Computed values

formula	space group	method	dominant Raman mode frequency [cm^-1]	area % of the strongest Raman peak	scattering efficiency of the strongest Raman line [×10⁻⁹ per cm per sr]	Raman efficiency summed over all modes [×10⁻⁹ per cm per sr]	average electronic permittivity εel
LaO6Y3	Ia-3, cubic	DFT (r2SCAN)	360	64	170	270	3.83